Simulation summary

## CuAu-I GaAlAs<sub>2</sub>, tungsten substituting for gallium (WGa), alloy with ordered site occupancies, growth conditions best suited to forming the defect, μ_W − μ_W(elemental) = 0 eV, μ_Ga − μ_Ga(elemental) = -0.75 eV
r2SCAN with HSE06 band edges results
remark: not checked against measurements
formation energy with Fermi level at valence band top (charge +3): 2.52 eV
formation energy with Fermi level at valence band top (charge +2): 2.03 eV
formation energy with Fermi level at valence band top (charge +1): 1.84 eV
formation energy with Fermi level at valence band top (charge 0): 2.98 eV
formation energy with Fermi level at valence band top (charge -1): 4.71 eV
formation energy with Fermi level in mid gap: 2.77 eV

## the reaction SiBr3I* → SiBr2I* + Br* on Si-terminated tetragonal WSi2(112)
optB88-vdW//rev-vdW-DF2 results
remark: not checked against measurements; an adsorbate has partly split
reaction energy (each species adsorbed separately): -1.22 eV

## hydrolytic cleavage of the Si-Si bond of Si(SiH<sub>3</sub>)<sub>2</sub>F-SiH<sub>3</sub> in liquid water (cluster model for Si), extra explicit H2O: 3, medium: pure water, mechanism: associative
ωB97M-V/SMD//B3LYP-D4 results
remark: this method missed its lab check; the change with temperature is unreliable
Gibbs energy barrier at 80 °C (largest rise from the reactants or any minimum reached first): 110.5 kJ/mol
log10 of the Eyring rate per bond in s⁻¹ (80 °C, in pure water): -3.5
Gibbs energy barrier at 160 °C (largest rise from the reactants or any minimum reached first): 123.2 kJ/mol
log10 of the Eyring rate per bond in s⁻¹ (160 °C, in pure water): -1.9

## the gas-phase dissociative electron attachment e⁻ + RuBr(CO)4 → Ru(CO)4⁻ + Br
r2SCAN-D4//ωB97X-D3(BJ) results
remark: not checked against measurements
thermochemical threshold energy at 0 K: 0.35 eV

## 4H-SiC in P63mc, Cu on Si's site, on the hexagonal site of Si, net spin 2 μB at charge -1 and 1 μB at charge -2
hybrid DFT (HSE06) results
remark: such values missed their lab check
emission width at 0 K (electron capture at charge -1): 0.34 eV
emission width at 0 K (hole capture at charge -2): 0.34 eV

## amorphous InGaZnO<sub>4</sub>, O atom (bonded to 3 In and 1 Zn at 1.91 to 2.27 Å), sample 4, generated by quenching, no defect introduced
LAK on r2SCAN geometries results
remark: such values missed their lab check; a learned potential made the glass
quadrupole coupling C_Q of ¹⁷O: 2.20 MHz

## PH<sub>3</sub> on O-precovered Ru(0001) (quarter monolayer, hcp hollows, 2×2 periodicity), coverage 0.99 × 10¹⁴ cm⁻², molecular state
r2SCAN+rVV10 results
remark: not checked against measurements; at best metastable, as a reacted form is lower in r2SCAN+rVV10
adsorption energy (negative if bound): -2.02 eV

## BBr<sub>3</sub> + SiH<sub>4</sub> → BBr<sub>2</sub>SiH<sub>3</sub> + HBr (silylation, gas phase)
ωB97X-D3(BJ) results
activation entropy at 298 K and 1 bar (from separated reactants, singlet path): -129.8 J/(mol K)
zero-point contribution to the activation enthalpy (from separated reactants, singlet path): -0.9 kJ/mol

## aqueous conversion of [Ca(H3SiO4)(H2O)6]⁺ (pentagonal bipyramidal, singlet, ligand bound by 1 O, protonated at O ×3) to [Ca(H3SiO4)(H2O)7]⁺ (square antiprismatic, singlet, ligand bound by 1 O, protonated at O ×3), balanced by liquid water; ligand, in any protonation state: silicate
r2SCAN-D4/SMD//B3LYP-D4 with no outer waters results
remark: not checked against measurements
standard Gibbs energy change at 25 °C: 4.7 kJ/mol

## Si–N bond cleavage in the silicon nitride cluster model SiF<sub>3</sub>-N(SiH<sub>3</sub>)<sub>2</sub> by F⁻ with NH<sub>4</sub>⁺ in aqueous solution, associative route in 1 M pre-associated etchant with 3 extra explicit solvent waters
r2SCAN-D4/SMD//B3LYP-D4 results
remark: this method missed its lab check; ωB97M-V's Si-N barriers are far below those from measured etch rates
Gibbs energy barrier at 25 °C (largest rise from the reactants or any minimum reached first): 29.1 kJ/mol
log10 of the Eyring rate per bond in s⁻¹ (25 °C, 1 mol/L of preassociated etchant): 7.7

## bixbyite yttrium oxide, fluorine interstitial (F<sub>i</sub>), minimum-energy geometry along the jump path
DFT-PBEsol results
remark: a rival form or path lies close; not checked against measurements
lowest principal value of the elastic dipole (positive if it expands the crystal) (charge -1, Fermi level at the valence band top): 3.9 eV
middle principal value of the elastic dipole (positive if it expands the crystal) (charge -1, Fermi level at the valence band top): 6.0 eV
highest principal value of the elastic dipole (positive if it expands the crystal) (charge -1, Fermi level at the valence band top): 6.0 eV

## isolated system of one neutral zinc atom and one neutral arsenic atom, lowest-energy electronic solution found, classical scattering integral over the repulsive part of the pair potential, energy as E<sub>CM</sub>
scalar-relativistic PBE0 results
remark: not checked against measurements
momentum-transfer cross section (at 100 eV): 3.67 Å²
momentum-transfer cross section (at 300 eV): 2.33 Å²
momentum-transfer cross section (at 1000 eV): 1.30 Å²
momentum-transfer cross section (at 3000 eV): 0.662 Å²

## gas-phase reaction BMe2(iPr) → BMe2 + iPr
a collision-limit estimate on PBE0-D3(BJ) results
remark: not checked against measurements
log10 of an upper bound on the high-pressure rate constant in s⁻¹ (200 °C): -22.1
log10 of an upper bound on the high-pressure rate constant in s⁻¹ (300 °C): -14.8
log10 of an upper bound on the high-pressure rate constant in s⁻¹ (400 °C): -9.6

## gaseous OsH4, name: osmium tetrahydride
PBE0-D3(BJ)//ωB97X-D3(BJ) results
remark: not checked against measurements
vertical ionization energy: 9.12 eV
adiabatic ionization energy: 8.45 eV
vertical electron affinity: 0.59 eV
adiabatic electron affinity: 1.09 eV
anion vertical detachment energy: 1.62 eV

## MoOBr* on Si-terminated Mo<sub>3</sub>Si(110)
detailed balance with unit sticking on RPBE//rev-vdW-DF2 results
remark: the same calculation in rev-vdW-DF2 missed its lab check on binding energies
log10 of the desorption rate constant in s⁻¹ (200 °C): -22.8
log10 of the desorption rate constant in s⁻¹ (300 °C): -15.6
log10 of the desorption rate constant in s⁻¹ (400 °C): -10.6

## a-InGaZnO (In:Ga:Zn = 2:2:1), O atom (bonded to 3 In and 1 Ga; to 2 In and 1 Ga without the defect; 2.56 Å from the defect) at interstitial H (charge -1; as a hydroxyl; nearest metals Ga at 2.4 Å, In at 2.6 Å, In at 2.7 Å, In at 3.2 Å and In at 3.2 Å)
DFT (r2SCAN) results
remark: such values missed their lab check; a learned potential made the glass; metals trap two of the electrons, and in HSE06 such forms are almost never as stable as charge +1; includes a lasting rearrangement of the glass; the sign means little, as η is near 1
quadrupole coupling C_Q of ¹⁷O: -4.80 MHz
field-gradient asymmetry η: 0.96